Calculated properties

Task: estimate the r2SCAN with spin-orbit coupling result for chalcopyrite silver gallium telluride (temperature: 300, doping: 20).
Answer: power factor S²σ at optimal electron doping at 300 K for a relaxation time of 10 fs 1.0 μW/(cm K²), (S²σ)_max for electron doping along the highest-PF axis (CRTA, τ = 10 fs, T = 300 K) 1.1 μW/(cm K²), transport effective mass of holes for p = 10²⁰ cm⁻³ at 300 K 0.53 m₀, p-type PF_max (300 K, τ = 10 fs) 4.8 μW/(cm K²) and best-axis power factor S²σ at optimal hole doping at 300 K for a relaxation time of 10 fs 5.3 μW/(cm K²)